First-principles data

adsorbed Si2H6 → adsorbed SiH3SiH2 + adsorbed H on Co/Si-terminated CoSi(100) bearing 1.3 iPr-amd ligands per nm², 1.56 nm² cell, iPr-amd: N,N'-diisopropylacetamidinate by r2SCAN+rVV10//rev-vdW-DF2 (remark: the same calculation in rev-vdW-DF2 missed its lab check on clean surfaces' barriers; the slab's lower magnetic state isn't used) → ETS − E(separately adsorbed products) 1.22 eV, transition-state energy referenced to the vapour-phase reactant -2.13 eV
reaction Si2H6* + Br* → SiH3SiH2* + HBr* on Si-terminated NbSi2(10-12) precovered with 6.5 Br per nm², A = 1.53 nm² by RPBE//rev-vdW-DF2 (remark: the surface itself rearranges; the layer rearranges into a higher form than its reference, and a lower one may exist; an adsorbed state may be short-lived; the barrier may be too high, as the path starts above the reactants' lowest state) → ETS − E(separately adsorbed products) 2.25 eV